compound; symmetry; functional; result
monoclinic Sn2Zn3MgO8; Pm; DFT (PBE); "mean bond length at the Mg site for 6-fold coordination 2.248 Å; mean bond length at the Zn site for 6-fold coordination 2.328 Å"
orthorhombic Ti4MgCaO8; Amm2; DFT (PBE); mean bond length at the Mg site for 6-fold coordination 2.208 Å